Compound & Symmetry & Functional & net spin moment [Bohr magnetons per atom] \\
\hline
hexagonal Nb$_{2}$CrB$_{6}$ (niobium chromium boride) & P6/mmm, #191 & r2SCAN+SOC & 0.23 \\
orthorhombic intermetallic NbCo$_{6}$Al$_{5}$ & Cmmm, #65 & HSE06 & 0.36 \\